First-principles data

crystal	system	functional	remark	Bader charge of the reacting N atom at the transition state [e]	Bader charge of the reacting H atom at the transition state [e]	Bader charge of the reacting Mo atom at the transition state [e]	Bader charge of the reacting Cl atom at the transition state [e]
amorphous Si3N4 film surface with NH2 and NH site densities of 4.3 and 4.3 nm⁻², respectively	reaction N-H* + MoO2Cl2 → N-MoO2Cl* + HCl at a full inhibitor layer of benzotriazole (bound by benzotriazole + NH2* → C6H4N3* + NH3; 3.4 per nm²), cell footprint 1.16 nm²	r2SCAN+rVV10	an unconfirmed saddle; one patch of a glass that a learned potential made; the slab has a lower form	-2.00	0.41	2.49	-0.51